Computed values

[HSE06 hybrid DFT] tetragonal BaSr3Cu2O4Se2 (space group I4mm, tetragonal): formation energy = -1.85 eV/atom
[optPBE-vdW] orthorhombic WMoRuPt (space group Pmmm, orthorhombic): formation energy = -0.17 eV/atom
[PET-OMAD-S (machine-learned potential)] monoclinic ZrTi2SSe5 (space group Cm, monoclinic) (remark: doubtful: it includes the strain energy of another functional's geometry): formation energy = -1.23 eV/atom
[r²SCAN+SOC] tetragonal BaPt2In2 (space group I4/mmm, tetragonal): formation energy = -0.76 eV/atom
[DFT-LDA] orthorhombic CoAg7 (space group Fmmm, orthorhombic) (remark: doubtful: it includes the strain energy of another functional's geometry): formation energy = 0.23 eV/atom
[PET-OMAD-S (machine-learned potential)] Cd2Mg2SeTe3 (space group R3m): formation energy = -0.64 eV/atom
[r2SCAN meta-GGA] triclinic CaMg3P2N6 (space group P1, triclinic): formation energy = -1.13 eV/atom
[TM] tetragonal BaAl3Si (space group I4mm, tetragonal): formation energy = -0.26 eV/atom
[r2SCAN meta-GGA] rhombohedral CsNa2CeCl6 (space group R3, rhombohedral): formation energy = -2.36 eV/atom
[AM05] hexagonal HfS (space group P63/mmc, hexagonal): formation energy = -1.49 eV/atom
[rev-vdW-DF2] tetragonal HfTa2Al4 (space group I4/mmm, tetragonal): formation energy = -0.31 eV/atom
[r2SCAN meta-GGA] tetragonal K2NaPO4 (space group I-4, tetragonal): formation energy = -2.31 eV/atom
[DFT-LDA] monoclinic Li2HgGeS2Se2 (space group C2, monoclinic): formation energy = -0.74 eV/atom
[r²SCAN+D3(BJ)] rhombohedral CdSbSe3 (space group R-3, rhombohedral): formation energy = -0.30 eV/atom
[GGA-PBEsol] tetragonal ZnHfBi (space group P4/nmm, tetragonal): formation energy = -0.21 eV/atom
[r2SCAN meta-GGA] SrCa2P2 (space group P-3m1): formation energy = -1.34 eV/atom
[WC] ScHfTi2N4 (space group P2/m) (remark: doubtful: it includes the strain energy of another functional's geometry): formation energy = -2.25 eV/atom
[HSE06 hybrid DFT] monoclinic BaAs2P (space group C2/m, monoclinic) (remark: doubtful: it includes the strain energy of another functional's geometry): formation energy = -0.75 eV/atom
[r²SCAN+rVV10] orthorhombic Mo4Pt3Rh (space group Cmm2, orthorhombic) (remark: doubtful: it includes the strain energy of another functional's geometry): formation energy = -0.34 eV/atom
[HSE06 hybrid DFT] orthorhombic ordered YAs0.75Sb0.25 (space group Cmmm, orthorhombic): formation energy = -1.69 eV/atom
[HSE06 hybrid DFT] tetragonal Sc3PdGa2 (space group P4/mmm, tetragonal) (remark: doubtful: it includes the strain energy of another functional's geometry): formation energy = -0.80 eV/atom
[GGA-PBEsol] orthorhombic TaW3Si8 (space group Pmmm, orthorhombic): formation energy = -0.47 eV/atom
[GGA-PBEsol] Li2In (space group Cmcm): formation energy = -0.32 eV/atom
[vdW-DF3-opt2] tetragonal LaPd2GeSi (space group I4mm, tetragonal): formation energy = -0.89 eV/atom
[revTPSS] rhombohedral MgCd2InPd6Si2 (space group R3m, rhombohedral) (remark: doubtful: it includes the strain energy of another functional's geometry): formation energy = -0.54 eV/atom
[GGA-PBEsol] orthorhombic TaW5Li4 (space group Cmmm, orthorhombic): formation energy = 0.57 eV/atom
[GGA-PBEsol] tetragonal LiAg3Sr4As4 (space group I-42m, tetragonal): formation energy = -0.82 eV/atom
[r2SCAN meta-GGA] monoclinic La2Y2GePTe2 (space group P2/m, monoclinic): formation energy = -1.65 eV/atom
[HSE06 hybrid DFT] tetragonal Pt2CuAg5 (space group I4/mmm, tetragonal): formation energy = -0.01 eV/atom
[GGA-PBEsol] CaIn2P2 (space group R-3m): formation energy = -0.61 eV/atom
[MACE-MPA-0 (machine-learned potential)] rhombohedral CaBi2TiO6 (space group R3, rhombohedral): formation energy = -2.31 eV/atom
[WC] Ca2ScTaO6 (space group P4/mmm): formation energy = -3.14 eV/atom